Computed values

With r²SCAN+rVV10, we obtain for one Rh atom on free-standing pristine monolayer 1T-HfSe2 (where it lands) a QTAIM charge of Rh of -0.22 e, a Hirshfeld atomic spin moment, Rh of 0.52 μB, a total spin moment M_tot of 1 μB, a shortest Rh–Se interatomic distance of 2.41 Å and a shortest Rh–Hf interatomic distance of 2.81 Å.
Calculations on one Rh atom on free-standing monolayer 1H-WS2 with one S vacancy in the upper face (where it lands from above) with r²SCAN+rVV10 yield a QTAIM charge of Rh of -0.15 e, a Hirshfeld atomic spin moment, Rh of 0.78 μB, a total spin moment M_tot of 1 μB and a shortest Rh–W interatomic distance of 2.56 Å.
Calculations on a surface Rh atom (bonded to 9 Rh, and to Br of the adsorbate; level with the adsorbate-free surface's top heavy atom; one of 3 alike) beside reacted HBr (split into Br (on Rh) and H (on Rh)) on bare Rh(111) (coverage 1.01 per nm²) with r²SCAN on r²SCAN+rVV10 geometries (remark: other products may be lower) yield a ground-state Bader charge of Rh of 0.03 e and a Bader charge on core-ionised Rh, counting the hole's positive charge of -0.09 e.
With r²SCAN+rVV10, we obtain for isolated Rh atom on defective free-standing ML 1H-MoTe2 (one V_Te, upper Te sublayer) (where it lands from below) a QTAIM charge of Rh of -0.26 e, a Hirshfeld atomic spin moment, Rh of 0.48 μB, a total spin moment M_tot of 1 μB, a shortest Rh–Te interatomic distance of 2.48 Å and a shortest Rh–Mo interatomic distance of 2.88 Å.
With r2SCAN meta-GGA, we obtain for an Rh atom dissolved interstitially in amorphous Ta50N32O18 (relaxed from the largest voids, mean over sites) (remark: a learned potential made the glass) a Bader charge of Rh at the transition state of the easiest hop of -0.63 e, a volume enclosed by the zero-flux surfaces around Rh at the lowest-barrier hop's saddle point of 19.9 Å^3, a m_Rh at the transition state (TS) of the lowest-barrier hop of 0.0 μB and a nearest-neighbour distance of Rh at the saddle point of the lowest-barrier hop of 2.11 Å.
With r2SCAN meta-GGA, we obtain for an extra Rh atom in fluorosilicate glass (SiOF) with 7% F (charge 0, mean over cells' lowest sites) (remark: the glass is a bond-switching model) a QTAIM charge of Rh of 0.03 e and a total spin moment M_tot of 1 μB.
Calculations on an Rh atom dissolved interstitially in amorphous Al2O3 (charge +1, mean over cells) with r2SCAN meta-GGA (remark: a learned potential made the glass) yield a Bader charge on the rhodium (Rh) atom at the migration transition state of 0.40 e, a total spin magnetic moment at the top of the migration barrier of 0.5 μB, a minimum Rh–neighbour separation at the saddle point of the migration path of 2.04 Å and a strain energy of the amorphous host at the migration saddle point of 2.21 eV.
Calculations on an Rh atom dissolved interstitially in amorphous Ru46W28N26 (relaxed from the largest voids, mean over sites) with r2SCAN meta-GGA (remark: a learned potential made the glass) yield an electrons lost by Rh at its resting site (Bader analysis) of -0.02 e, an atoms-in-molecules (AIM) volume of Rh at its stable site of 15.5 Å^3, a Rh magnetic moment at the energy minimum of 0.0 μB and a distance from Rh to its nearest neighbor at rest of 2.12 Å.
Calculations on Rh on Ru's site at the coherent twin boundary on (10-12) in Ru (P63/mmc) with r2SCAN meta-GGA yield a q_Bader(Rh), tighter site in the fault plane of -0.25 e, a Rh nearest-neighbor distance, tighter site in the fault plane of 2.544 Å, a Q_Bader(Rh), far from the fault of -0.23 e, a nearest-neighbor distance of Rh far from the fault of 2.65 Å and a relaxation volume far from the fault of 0.1 Å^3.
Calculations on RhAl (Pm-3m, #221) with r2SCAN meta-GGA yield a Bader charge of Rh (on the site beside 8 Al and 6 Rh) of -2.08 e and a Bader charge of Al (on the site beside 8 Rh and 6 Al) of 2.08 e.
With r2SCAN meta-GGA, we obtain for Rh replacing Al (Rh_Al) in NiAl (Pm-3m, #221) a q_Bader(Rh) of -1.00 e, a μ(Rh) of 0.0 μB, an Ω_rel of 1.4 Å^3, a d_min(Rh-Ni) of 2.58 Å and a d_min(Rh-Al) of 2.77 Å.
With r2SCAN meta-GGA, we obtain for Rh replacing Mo at the peak of the γ-surface path for a 1/2[1-11] displacement on (110) in Mo (Im-3m, #229) a net atomic charge of Rh from Bader analysis, site nearest the fault plane of -0.94 e, a d_min(Rh–X) at the site nearest the fault plane, X = any neighboring atom of 2.66 Å, a Q_Bader(Rh), far from the fault of -0.95 e, a nearest-neighbor distance of Rh far from the fault of 2.764 Å and a relaxation volume far from the fault of -1.6 Å^3.
With r2SCAN meta-GGA, we obtain for an Rh atom dissolved interstitially in amorphous HfO2 (charge 0, mean over cells) (remark: a learned potential made the glass) a QTAIM charge of Rh at the start of migration of 0.17 e, a M_tot at the migration IS of 1 μB, a nearest-neighbour distance of Rh in the initial state of migration of 2.15 Å and an initial-state strain energy of the glass matrix for migration of 0.63 eV.
With r²SCAN+rVV10, we obtain for one Rh atom on free-standing pristine monolayer h-BN, at 4% biaxial tension (where it lands) a QTAIM charge of Rh of 0.14 e, a Hirshfeld atomic spin moment, Rh of 0.93 μB, a total spin moment M_tot of 1 μB, a shortest Rh–N interatomic distance of 2.10 Å and a shortest Rh–B interatomic distance of 2.23 Å.